Simulation summary

With hybrid DFT (HSE06), we obtain for the (001) surface of Si in P21/m (15.7 Å film, hydrogen-capped) a conduction band minimum below the vacuum level of 3.69 eV.

Calculations on a neutral palladium vacancy defect ($\mathrm{v_{Pd}}$) (next to 4 Pd and 8 Pt) in IrPt$_{4}$Pd$_{3}$ in C2/m (32 atoms/cell) with DFT (r2SCAN) yield a mean radial shift ⟨Δr⟩ of the defect's first neighbours (negative if inward) of -0.052 angstrom and a maximum change in position of a host atom of 0.102 angstrom.

Calculations on a CaZnO$_{2}$(001) slab in Pnma (16.0 Å thin film) with HISS yield a calculated E$_{g}$ (direct) of 4.050 eV.

Calculations on the (100) surface of CsTiSeS2 in P-1 (10.8 Å film) with DFT (r2SCAN) yield a calculated band gap of 1.23 eV.

Calculations on lead substituting for silicon ($\mathrm{Pb_{Si}}$) (9-fold site) in BaRh$_{6}$Si$_{4}$ in P-6m2 (1/12 substitution) with PET-OMAD-S (machine-learned potential) yield a substitution energy of 3.75 eV.

With DFT-PBEsol, we obtain for AgAuSn in F-43m a density of states within about 0.4 eV of the Fermi energy of 0.381 states/eV per atom.

Calculations on a sheet of PbI2 in P3m1 (3 layers) with DFT (r2SCAN) yield a conduction band minimum below the vacuum level of 3.70 eV.

Calculations on In substituting for Si in Zr2Ti2GeSi in P4mm (1 in 4) with hybrid DFT (HSE06) yield a density of states within about 0.4 eV of the Fermi energy of 0.659 states/eV per atom.